{"formula": "Mo₃Ta₂Ti", "sg": "P4/mmm, #123", "case": "neutral vacancy on the tantalum sublattice, simulation box of 24 atoms", "xc": "r²SCAN", "density of states within about 0.4 eV of the Fermi level [states/eV per atom]": 1.106}
{"formula": "AuBaPb₆", "sg": "P4/mmm, #123", "xc": "PET-OMAD-S (machine-learned potential)", "volume [Å³ per atom]": 33}
{"formula": "AlCTi₂ MAX phase", "case": "tin on the titanium site, 1 in every 16 substituted", "xc": "PBEsol", "density of states within about 0.4 eV of the Fermi level [states/eV per atom]": 0.379}
{"formula": "BaZn2Al5", "sg": "Immm", "case": "(100) surface, 10.6 Å film", "xc": "r²SCAN", "surface energy [J/m²]": 0.7}
{"formula": "scandium sesquisulfide (Sc₂S₃)", "sg": "Fddd, #70", "case": "(001) facet, 10.9 Å slab", "xc": "PBEsol", "theoretical smallest direct gap [eV]": 1.449, "lab value": "bulk Sc2S3 (Fddd): band gap 2.8 eV"}
{"formula": "C₃Hf₈N₄", "sg": "C2/m, #12", "case": "germanium on the carbon site (site 1 of 2), 1 in every 6 substituted", "xc": "OFR2", "density of states within about 0.4 eV of the Fermi level [states/eV per atom]": 0.261}
{"formula": "LuMn₂Ru₂ScSi₄", "sg": "C222, #21", "xc": "PBEsol", "theoretical band gap [eV]": 0.0}
{"formula": "MgLa2TiO6", "sg": "P21/c", "case": "Br substituting for O (site 3 of 3), 1 in 24", "xc": "r²SCAN", "net spin moment of the cell [μB]": 1, "largest spin moment on one atom [μB]": 0.263}